Q: What does PBEsol+DMFT give for neutral antisite Cr on the Te sublattice in CrNi3Te4 (P-43m) (32-atom simulation cell)?
A: The largest lasting moment of a d shell in the paramagnet is 4.640 μB and the largest instantaneous moment of a d shell is 4.684 μB.